DFT results

HfNbCN (P3m1) by DFT-LDA => electronic density of states near the Fermi level (within about 0.4 eV) 0.197 states/eV per atom